{"compound": "W thermal ALD on W(110) with WCl5 as the precursor and HCOOH as the co-reactant", "system": "doses: 10 Pa for 2 s then 100 Pa for 10 s, with 5 s purges", "method": "a mean-field microkinetic model on rev-vdW-DF2 (worse than guessing on published processes)", "remark": "this model missed its lab check; saturation is unsure, as dense layers rebuild the surface; no growth of W, with solid WOCl3 favoured; that may be false, as this functional puts deposition too far uphill", "net W growth per cycle (100 °C) [atoms/nm²]": 0.00}